1. LiNb7O12 (P21/c), (010)-oriented surface: r2SCAN adsorption energy of H on an anion -0.36 eV
2. Hf6PtSn2 (P-62m), (10-11)-oriented surface, slab: large: r2SCAN adsorption energy of F by r2SCAN -3.394 eV
3. KBaPO4 (Pnma), (101)-oriented surface: r2SCAN+rVV10 (remark: about 1.2 eV less on a face of like energy) semilocal electron affinity 0.00 eV, semilocal ionisation energy 5.94 eV
4. Ba3Al2Si3 (Cmcm): r2SCAN shear modulus 24 GPa, Young's modulus 58 GPa
5. TaBO4 (I41/amd): derived from HSE06, and from the study of self-trapping (r2SCAN, with the carrier's self-interaction removed), with any spin-orbit correction theoretical band gap, with any spin-orbit shift, less the depth of the self-trapped hole's level 4.24 eV
6. Mg7In8MoF40 (P-1): r2SCAN (remark: the magnetic order is undecided) largest atomic moment 1.66 μB, magnetisation 0.05 T, size of the spin polarisation at Fermi level 7 %, lead of parallel spins over the best other order 0.0 meV per magnetic atom
7. Y3PtGe2 (Pnma): r2SCAN theoretical band gap 0.0 eV
8. BiCo2O6 (P-31m): r2SCAN (remark: the magnetic order is undecided) largest atomic moment 0.43 μB, magnetisation 0.17 T, size of the spin polarisation at Fermi level 72 %, lead of parallel spins over the best other order 4 meV per magnetic atom